DFT results

Ru2Pt [Immm, #71]; PBE; density of states within about 0.2 eV of the Fermi level 0.845 states/eV per atom; mean Fermi velocity 4.702 10⁵ m/s
WMo(010) surface [Cmmm, #65], 18.0-Å-thick slab; PBE; density of states within about 0.2 eV of the Fermi level 0.651 states/eV per atom
W2Mo(100) surface [C2/m, #12], 9.5-Å-thick slab; PBE; density of states within about 0.2 eV of the Fermi level 1.010 states/eV per atom
Zr3Al, (111)-oriented film, film thickness ~8 Å; PBE+rVV10L; density of states within about 0.2 eV of the Fermi level 1.808 states/eV per atom
CoFe [Cmme, #67]; PW91; density of states within about 0.2 eV of the Fermi level 1.085 states/eV per atom; mean Fermi velocity 2.836 10⁵ m/s; spin polarisation near the Fermi level -53.51 %; largest spin moment on one atom 2.439 μB [lab value: Fe0.5Co0.5 (alloy): ordered moment = 2.9 μB (for Fe, neutron diffraction)]
AgCuS2 [P21/c, #14]; PBEsol; density of states within about 0.2 eV of the Fermi level 0.381 states/eV per atom
LiRuIn2 [Fm-3m], (110) surface, 11.4 Å film; PBE; density of states within about 0.2 eV of the Fermi level 0.558 states/eV per atom
RuPdSi4 [R-3m], (11-20) surface, 4.0 Å film; PBE; density of states within about 0.2 eV of the Fermi level 0.313 states/eV per atom
Ta2AsP [Imm2, #44]; PBE; density of states within about 0.2 eV of the Fermi level 0.133 states/eV per atom
inverse Heusler Mn2RuSi(110) surface [F-43m, #216], 8.1-Å-thick slab; PBEsol (remark: doubtful); density of states within about 0.2 eV of the Fermi level 0.922 states/eV per atom; spin polarisation near the Fermi level 16.38 %; largest spin moment on one atom 2.659 μB
In2CO(11-20) surface [R3m, #160], 9.2-Å-thick slab; PBE; density of states within about 0.2 eV of the Fermi level 0.208 states/eV per atom
CaAg(001) surface [Cmcm, #63], 11.7-Å-thick slab; r2SCAN+rVV10; density of states within about 0.2 eV of the Fermi level 0.651 states/eV per atom
LiMg2Ag(110) surface [Fm-3m, #225], 4.7-Å-thick slab; PBE; density of states within about 0.2 eV of the Fermi level 0.584 states/eV per atom
Sn2CGe [Pmn21, #31]; r2SCAN; density of states within about 0.2 eV of the Fermi level 0.057 states/eV per atom
B2CTe [R3m, #160], 2D sheet, 3L; r2SCAN+rVV10+SOC; density of states within about 0.2 eV of the Fermi level 0.220 states/eV per atom
TiAu3 [I4/mmm]; revPBE; density of states within about 0.2 eV of the Fermi level 0.808 states/eV per atom; mean Fermi velocity 3.383 10⁵ m/s; largest spin moment on one atom 0.026 μB